Calculated properties

Crystal & Space group & System & Method & Remark & Result & experimental value \\
\hline
NaCl & - & - & PBE+D3(BJ) & - & mean electronic relative permittivity 2.531; long-wavelength refractive index (mean over directions) 1.591; birefringence (extraordinary less ordinary index) 0.000 & electronic permittivity 2.33 (290 K), refractive index 1.54 (visible) \\
NaMgAs & P4/nmm & -2.25% (001) biaxial strain, out-of-plane dimension fixed & PBEsol & doubtful & mean electronic relative permittivity 8.109 & - \\
MgGeN$_2$ & R3m & - & r2SCAN & doubtful & mean electronic relative permittivity 5.407 & - \\
Cs2NaYCl6 & Fm-3m & - & LDA & - & mean electronic relative permittivity 2.889; long-wavelength refractive index (mean over directions) 1.700; birefringence (extraordinary less ordinary index) 0.000 & - \\